Calculated properties

r2SCAN predicts that orthorhombic Gd11ScAl20O48(011) surface (F222) has a surface energy per unit area of 1.7 J m-2.
r2SCAN gives trigonal CaMg2P2(10-11) surface (P-3m1) an ionization potential (IP) of 4.0 eV.